Simulation summary

Sn6SSe4Te (P3m1) by PET-OMat-S (machine-learned potential) (remark: without LO-TO splitting) -> highest phonon wavenumber at q = 0 (without LO–TO splitting) 198 cm⁻¹
SrPbO3 (R-3c) by PET-OMat-S (machine-learned potential) (remark: without LO-TO splitting) -> highest phonon wavenumber at q = 0 (without LO–TO splitting) 559 cm⁻¹
IrTi4Al5 (#123) by HSE (remark: without LO-TO splitting) -> highest phonon wavenumber at q = 0 (without LO–TO splitting) 386 cm⁻¹
MgZnGe (#194) by GGA-PBEsol (remark: without LO-TO splitting) -> highest phonon wavenumber at q = 0 (without LO–TO splitting) 247 cm⁻¹
Ba3Lu2S6 (#139) by MACE-MPA-0 (machine-learned potential) (remark: without LO-TO splitting) -> highest phonon wavenumber at q = 0 (without LO–TO splitting) 354 cm⁻¹
HgZn2S2Se (#156) by GGA-PBEsol (remark: without LO-TO splitting) -> highest phonon wavenumber at q = 0 (without LO–TO splitting) 313 cm⁻¹
Ba2AuNiSb2 (#187) by GGA-PBEsol (remark: without LO-TO splitting) -> highest phonon wavenumber at q = 0 (without LO–TO splitting) 180 cm⁻¹
La2Ga2In2O (#139) by SevenNet-l3i5 (machine-learned potential) (remark: without LO-TO splitting) -> highest phonon wavenumber at q = 0 (without LO–TO splitting) 444 cm⁻¹
La3Li3Sb4 (#220) by PET-OMat-S (machine-learned potential) (remark: without LO-TO splitting) -> highest phonon wavenumber at q = 0 (without LO–TO splitting) 392 cm⁻¹
tungsten disulphide, 2D sheet, isotropic in-plane strain of +0.5% by GFN1-xTB (tight binding) (remark: without LO-TO splitting) -> highest phonon wavenumber at q = 0 (without LO–TO splitting) 447 cm⁻¹
Ga2Al4P3As3 (P3m1) by GGA-PBEsol (remark: without LO-TO splitting) -> highest phonon wavenumber at q = 0 (without LO–TO splitting) 451 cm⁻¹
Fe4PtPdNi2 (#65) by r²SCAN+rVV10 (remark: without LO-TO splitting) -> highest phonon wavenumber at q = 0 (without LO–TO splitting) 272 cm⁻¹
KNCO (#160) by GGA-PBEsol (remark: without LO-TO splitting) -> highest phonon wavenumber at q = 0 (without LO–TO splitting) 2203 cm⁻¹
Y4Ir7Si6 (Im-3m) by PET-OMAD-S (machine-learned potential) (remark: without LO-TO splitting) -> highest phonon wavenumber at q = 0 (without LO–TO splitting) 380 cm⁻¹
Ti2TaMoNi2 (#99) by HSE (remark: without LO-TO splitting) -> highest phonon wavenumber at q = 0 (without LO–TO splitting) 265 cm⁻¹
titanium monosilicide (#65), +0.5% uniaxial deformation along [001] by r²SCAN (remark: without LO-TO splitting) -> highest phonon wavenumber at q = 0 (without LO–TO splitting) 362 cm⁻¹
ZrV2N (#129) by PET-OMat-S (machine-learned potential) (remark: without LO-TO splitting) -> highest phonon wavenumber at q = 0 (without LO–TO splitting) 509 cm⁻¹
CdScPS (#160) by GGA-PBEsol (remark: without LO-TO splitting) -> highest phonon wavenumber at q = 0 (without LO–TO splitting) 338 cm⁻¹
UFe3B2 (P6/mmm), +3% biaxial strain in the (0001) plane by GGA-PBEsol (remark: without LO-TO splitting) -> highest phonon wavenumber at q = 0 (without LO–TO splitting) 678 cm⁻¹
Sr4SeTe3 (Cmmm) by PET-MAD-S 1.6 (machine-learned potential) (remark: without LO-TO splitting) -> highest phonon wavenumber at q = 0 (without LO–TO splitting) 158 cm⁻¹
LaCu4Sn2 (#140) by GGA-PBEsol (remark: without LO-TO splitting) -> highest phonon wavenumber at q = 0 (without LO–TO splitting) 232 cm⁻¹
SrAuGe2 (#63) by PET-MAD-S 1.6 (machine-learned potential) (remark: without LO-TO splitting) -> highest phonon wavenumber at q = 0 (without LO–TO splitting) 230 cm⁻¹
Ca2Al2S5 (#164) by rev-vdW-DF2 (remark: without LO-TO splitting) -> highest phonon wavenumber at q = 0 (without LO–TO splitting) 570 cm⁻¹
C12H24MnN6O2S4 (#14), at a pressure of 2 GPa by MACE-MPA-0+D3(BJ) (machine-learned potential) (remark: without LO-TO splitting) -> highest phonon wavenumber at q = 0 (without LO–TO splitting) 3284 cm⁻¹